Calculated properties

## Si₃C₂Ge [No. 21], neutral silicon vacancy defect (Vac_Si) (next to 3 C and 1 Ge), simulation box of 24 atoms
GGA-PBEsol results
remark: doubtful: a label or description may not fit the structure that was computed
density of states N(E) averaged over approximately EF ± 0.4 eV: 0.086 states/eV per atom

## A15 Ta₃Au, cobalt replacing tantalum (Co_Ta), on 1 of 24 sublattice sites
GGA-PBEsol results
density of states N(E) averaged over approximately EF ± 0.4 eV: 1.041 states/eV per atom

## Ti₂NbRu₆Al₃ [No. 12]
LDA results
density of states N(E) averaged over approximately EF ± 0.4 eV: 0.697 states/eV per atom

## YbCoIn5 [P4/mmm], neutral Yb vacancy, 28-atom cell
HSE results
remark: doubtful
density of states N(E) averaged over approximately EF ± 0.4 eV: 0.395 states/eV per atom